{"formula": "Ca4SbPO", "sg": "I4mm", "xc": "r²SCAN + SOC", "undoped conductivity over relaxation time (600 K) [×10¹⁸ per Ω m s]": 4.7e-06}
{"formula": "molybdenum chromium silicide (MoCr2Si6)", "sg": "C222, no. 21", "xc": "HSE06 + SOC", "undoped conductivity over relaxation time (a, 600 K) [×10¹⁸ per Ω m s]": 0.00020, "undoped conductivity over relaxation time (a, 900 K) [×10¹⁸ per Ω m s]": 0.013, "undoped conductivity over relaxation time (b, 600 K) [×10¹⁸ per Ω m s]": 0.00017, "undoped conductivity over relaxation time (b, 900 K) [×10¹⁸ per Ω m s]": 0.011, "undoped conductivity over relaxation time (c, 600 K) [×10¹⁸ per Ω m s]": 0.00018, "undoped conductivity over relaxation time (c, 900 K) [×10¹⁸ per Ω m s]": 0.014}
{"formula": "Al3BC", "sg": "P63/mmc", "xc": "r²SCAN + SOC", "remark": "The undoped crystal's own electrons and holes change the coefficient by 10 μV/K or more up to 10¹⁸ per cm³ at 600 K and up to 10¹⁹ at 900 K, and the second set's often at heavier doping and lower temperature too. Those values hang on the gap, and on giving electrons and holes the same relaxation time. r2SCAN usually makes a gap too narrow. HSE06 gives these bands a gap of 0.99 eV", "undoped conductivity over relaxation time (300 K) [×10¹⁸ per Ω m s]": 4.7e-06}
{"formula": "LaYCu2O2Te2", "sg": "P4mm, no. 99", "xc": "r²SCAN + SOC", "undoped conductivity over relaxation time (a, 600 K) [×10¹⁸ per Ω m s]": 1.9e-05, "undoped conductivity over relaxation time (c, 600 K) [×10¹⁸ per Ω m s]": 1.5e-05}
{"formula": "AgRhGeS4", "sg": "Imma, no. 74", "xc": "HSE06 + SOC", "undoped conductivity over relaxation time (a, 900 K) [×10¹⁸ per Ω m s]": 0.00076, "undoped conductivity over relaxation time (b, 900 K) [×10¹⁸ per Ω m s]": 0.00064, "undoped conductivity over relaxation time (c, 900 K) [×10¹⁸ per Ω m s]": 0.00069}
{"formula": "TiGeO3", "sg": "I4/m, no. 87", "xc": "r²SCAN+U + SOC", "undoped conductivity over relaxation time (a, 900 K) [×10¹⁸ per Ω m s]": 1.2e-05, "undoped conductivity over relaxation time (c, 900 K) [×10¹⁸ per Ω m s]": 3.6e-05}
{"formula": "IrS2 (iridium(IV) sulfide)", "sg": "Pnma, no. 62", "xc": "r²SCAN + SOC", "remark": "The undoped crystal's own electrons and holes change the coefficient by 10 μV/K or more up to 10¹⁸ per cm³ at 600 K and up to 10²⁰ at 900 K, and the second set's often at heavier doping and lower temperature too. Those values hang on the gap, and on giving electrons and holes the same relaxation time. r2SCAN usually makes a gap too narrow. HSE06 gives these bands a gap of 1.11 eV", "undoped conductivity over relaxation time (a, 300 K) [×10¹⁸ per Ω m s]": 2.4e-05, "undoped conductivity over relaxation time (b, 300 K) [×10¹⁸ per Ω m s]": 3.1e-05, "undoped conductivity over relaxation time (b, 600 K) [×10¹⁸ per Ω m s]": 0.037, "undoped conductivity over relaxation time (b, 900 K) [×10¹⁸ per Ω m s]": 0.49, "undoped conductivity over relaxation time (c, 300 K) [×10¹⁸ per Ω m s]": 1.3e-05, "undoped conductivity over relaxation time (c, 600 K) [×10¹⁸ per Ω m s]": 0.017}
{"formula": "Bi2Sn3Te2S4", "sg": "R-3m, no. 166", "xc": "HSE06 + SOC", "undoped conductivity over relaxation time (c, 300 K) [×10¹⁸ per Ω m s]": 0.13, "undoped conductivity over relaxation time (c, 600 K) [×10¹⁸ per Ω m s]": 0.80, "undoped conductivity over relaxation time (c, 900 K) [×10¹⁸ per Ω m s]": 1.6}
{"formula": "nickel palladium sulfide (NiPd3S4)", "sg": "P42/m, no. 84", "xc": "HSE06 + SOC", "undoped conductivity over relaxation time (600 K) [×10¹⁸ per Ω m s]": 0.00022, "undoped conductivity over relaxation time (900 K) [×10¹⁸ per Ω m s]": 0.013}
{"formula": "Heusler LiAg2In", "xc": "HSE06 + SOC", "undoped conductivity over relaxation time (300 K) [×10¹⁸ per Ω m s]": 1500, "undoped conductivity over relaxation time (600 K) [×10¹⁸ per Ω m s]": 1500, "undoped conductivity over relaxation time (900 K) [×10¹⁸ per Ω m s]": 1500}
{"formula": "In4Sb2S9", "sg": "P-3c1, no. 165", "xc": "HSE06 + SOC", "undoped conductivity over relaxation time (900 K) [×10¹⁸ per Ω m s]": 0.0026}
{"formula": "strontium magnesium antimonide (SrMg5Sb4)", "sg": "P-3m1, no. 164", "xc": "r²SCAN + SOC", "remark": "The undoped crystal's own electrons and holes change the coefficient by 10 μV/K or more up to 10¹⁸ per cm³ at 600 K and up to 10¹⁹ at 900 K, and the second set's often at heavier doping and lower temperature too. Those values hang on the gap, and on giving electrons and holes the same relaxation time. r2SCAN usually makes a gap too narrow. HSE06 gives these bands a gap of 0.71 eV", "undoped conductivity over relaxation time (300 K) [×10¹⁸ per Ω m s]": 6.6e-06}
{"formula": "W7MoSe16", "sg": "P-6m2", "xc": "HSE06 + SOC", "undoped conductivity over relaxation time (600 K) [×10¹⁸ per Ω m s]": 1.2e-05}
{"formula": "Ca4BiSbS", "sg": "I4mm, no. 107", "xc": "HSE06 + SOC", "undoped conductivity over relaxation time (a, 600 K) [×10¹⁸ per Ω m s]": 0.00013, "undoped conductivity over relaxation time (a, 900 K) [×10¹⁸ per Ω m s]": 0.0076, "undoped conductivity over relaxation time (c, 600 K) [×10¹⁸ per Ω m s]": 0.00011, "undoped conductivity over relaxation time (c, 900 K) [×10¹⁸ per Ω m s]": 0.0055}
{"formula": "příbramite (copper antimony diselenide)", "xc": "r²SCAN + SOC", "remark": "The undoped crystal's own electrons and holes change the coefficient by 10 μV/K or more up to 10¹⁸ per cm³ at 600 K and up to 10²⁰ at 900 K, and the second set's often at heavier doping and lower temperature too. Those values, of which some even have their sign reversed, hang on the gap, and on giving electrons and holes the same relaxation time. r2SCAN usually makes a gap too narrow", "undoped conductivity over relaxation time (a, 300 K) [×10¹⁸ per Ω m s]": 1.1e-05, "undoped conductivity over relaxation time (b, 300 K) [×10¹⁸ per Ω m s]": 1e-05, "undoped conductivity over relaxation time (c, 300 K) [×10¹⁸ per Ω m s]": 5.2e-06}
{"formula": "BaSr4Te5", "sg": "I4/mmm", "xc": "HSE06 + SOC", "undoped conductivity over relaxation time (a, 900 K) [×10¹⁸ per Ω m s]": 2.3e-05, "undoped conductivity over relaxation time (c, 900 K) [×10¹⁸ per Ω m s]": 1.4e-05}